Within r2SCAN-L, Cd6Si2N (Fm-3m) is found to have an average DOS within approximately ±0.2 eV of the Fermi level of 0.370 states/eV per atom.

Within r2SCAN, Sc3C2 (R-3c) is found to have an average DOS within approximately ±0.2 eV of the Fermi level of 0.650 states/eV per atom and a total energy with respect to the P-3m1 structure of 45.30 meV atom⁻¹.

Within r2SCAN, Cd1 Sn3 (I4/mmm) (remark: doubtful) is found to have an average DOS within approximately ±0.2 eV of the Fermi level of 0.532 states/eV per atom and a mean magnitude of the group velocity on the Fermi surface of 10.61 10⁵ m/s.

Ag1 Cu8 (I4/mmm) (biaxial ε_∥ = +2.4%, (001) plane) was studied in PBEsol (remark: doubtful: the k-mesh, or the interpolation on it, may be too coarse), where its average DOS within approximately ±0.2 eV of the Fermi level equals 0.298 states/eV per atom.

Within r2SCAN, As1 C2 Ga1 Mo4 (P-6m2) (cell parameters taken from V₄GaC₂As) is found to have an average DOS within approximately ±0.2 eV of the Fermi level of 0.522 states/eV per atom.

Within PBEsol, Hf2MoCN2 (Imm2) is found to have an average DOS within approximately ±0.2 eV of the Fermi level of 0.392 states/eV per atom, a Hill shear modulus of 151.5 GPa, a Hill-averaged Young's modulus of 384.3 GPa, a directionally averaged bare plasma frequency of 4.742 eV, a direction-averaged ρλ of 12.23 10⁻¹⁶ Ω m² and a Hill-averaged Poisson ratio of 0.268.

Within optB86b-vdW, D019 Fe₃Ga (P6₃/mmc) (biaxial ε_∥ = -0.8%, (10-10) plane) is found to have an average DOS within approximately ±0.2 eV of the Fermi level of 0.811 states/eV per atom, a spin polarisation of the electronic states near the Fermi level of 20.16 % and a largest local spin magnetic moment μ_spin of 2.085 Bohr magnetons. Experiment gives unstrained Fe3Ga (Fm-3m) an ordered moment of 2.18 μB (for Fe, 298 K, site D).

B2 Ni1 Pd1 (Pmn2₁) was studied in vdW-DF3-opt1, where its average DOS within approximately ±0.2 eV of the Fermi level equals 0.394 states/eV per atom.